First-principles data

harmonic transition-state theory on r²SCAN+rVV10//rev-vdW-DF2 gives scission of surface-bound RhCl(PF3)2 into surface-bound RhCl(PF3) and PF3 on Rh(111) predosed with B to 23.5 atoms/nm² (slab cell with a surface area of 1.57 nm²) (remark: the same calculation in rev-vdW-DF2 missed its lab check on clean surfaces' barriers; the layer has a lower arrangement that the search missed; the barrier may be far too high, as the path may not begin at the reactant's lowest pose; the surface itself rearranges; the search may have missed a lower arrangement of the layer; the slab's lower magnetic state isn't used; may be too fast, as any rise to the separated fragments isn't counted) a log10 of the reaction probability per gas-surface collision at 300 °C of 0.0.
harmonic transition-state theory on optB88-vdW//rev-vdW-DF2 gives the elementary step RuCl4* → RuCl3* + Cl* on B-covered Ru(0001) with 23.6 preadsorbed B atoms per nm² (slab cell with a surface area of 1.02 nm²) (remark: the same calculation in rev-vdW-DF2 missed its lab check on clean surfaces' barriers; the layer has a lower arrangement that the search missed; the barrier may be far too high, as the path may not begin at the reactant's lowest pose; the layer rearranges into a higher form than its reference, and a lower one may exist; the search may have missed a lower arrangement of the layer; may be too fast, as any rise to the separated fragments isn't counted) a log10 of the reaction probability per gas-surface collision at 300 °C of 0.0.